DFT results

Calculations on the reaction O-H* + MoCl5 → O-MoCl4* + HCl at a full inhibitor layer of ethanol (bound by EtOH + OH* → C2H5O* + H2O; 5.4 per nm²) on a-Al$_2$O$_3$ with an OH site density of 7.2 sites/nm² (surface cell area 1.11 nm², p = 10 Pa) with transition-state theory on optB88-vdW//r2SCAN+rVV10 (remark: not checked against measurements; from a constrained structure, not a true saddle; one patch of a glass that a learned potential made; the slab has a lower form; with estimated vibrations) yield a base-10 logarithm of the unimolecular rate constant from the adsorbed state in s⁻¹ at 400 °C of -1.9.
Calculations on the Σ9(111)/(-1-15)[1-10] asymmetric tilt grain boundary of fcc gold with RPBE (remark: the same calculation in r2SCAN missed its lab check; may depend on the cell's size) yield a grain boundary energy of 0.252 J/m^2.
Calculations on a Hf atom (bonded to 4 O, and to O of the surface) of intact adsorbed Hf(OMe)4 on O-terminated TiN(111) (1 ML of O on the sites of the next N layer, with H on one third of the O atoms) (areal coverage of 1.08 per square nanometer) with RPBE ΔSCF on r2SCAN+rVV10 geometries (remark: its lab check passed, but had no case like this; an idealized termination; its calibration, in a metal, may not carry over; the hole is probably overscreened in this small cell; less sure for a transition metal in a compound) yield a Hf 4f7/2 core-level binding energy (CLBE, Fermi-level reference, aligned to one measured peak) of 16.78 eV.
Calculations on ZnMe2 adsorbed on bare β-Ga2O3(010) (adsorbed as the whole molecule, 0.73 per square nanometre) with r2SCAN+rVV10 (remark: not checked against measurements; the surface is metastable, as it has a lower form; at best metastable, as a reacted form is lower in r2SCAN+rVV10) yield a binding energy to the surface (negative if bound) of -2.23 eV.
With RPBE, we obtain for an isolated Ag adatom at a close-packed step of the Ag(100) surface (remark: the same calculation in r2SCAN+rVV10 missed its lab check on metal adatoms) an E$_{ads}$(step foot) relative to the gas-phase atom (negative = exothermic) of -1.818 eV.
Calculations on Au$_3$In intermetallic (Pmmn, #59) ((110) top surface, current along [001], single crystal, fully diffuse surfaces, setting with a < b) with r2SCAN + a Boltzmann size-effect model (remark: not checked against measurements; its bulk resistivity comes from a calculation that missed its lab check) yield a ρ$_{film}$ (5 nm, 295 K) of 22.5 μΩ·cm, a ρ$_{film}$ (10 nm, 295 K) of 17.9 μΩ·cm and a ρ$_{film}$ (20 nm, 295 K) of 15.3 μΩ·cm.
With r2SCAN, we obtain for gallium arsenide (F-43m, #216) (under uniaxial strain perpendicular to (100), in-plane lattice parameters fixed) a length of the most stretched Ga–As bond at 15% tensile strain of 2.584 Å, a length of the most stretched Ga–As bond at 18% tensile strain of 2.611 Å, a length of the most stretched Ga–As bond at 21% tensile strain of 2.638 Å, a length of the most stretched Ga–As bond at 24% tensile strain of 2.666 Å, a length of the most stretched Ga–As bond at 27% tensile strain of 2.694 Å and a length of the most stretched Ga–As bond at 30% tensile strain of 2.723 Å.
With LAK on r2SCAN geometries, we obtain for an O atom (bonded to 1 In, 1 Ga and 1 Zn; 2.82 Å from the defect) at an O vacancy holding two H (charge 0; as two H on metals; the missing O was bonded to 1 In, 1 Ga and 1 Zn; nearest metals Zn at 2.6 Å, In at 2.6 Å, Ga at 2.7 Å, Zn at 2.9 Å and Zn at 3.2 Å) in low-density a-InGaZnO$_4$ (ρ = 5.53 g/cm³) (remark: such values missed their lab check; a learned potential made the glass) a nuclear quadrupole coupling constant C_Q of ¹⁷O of 4.50 MHz.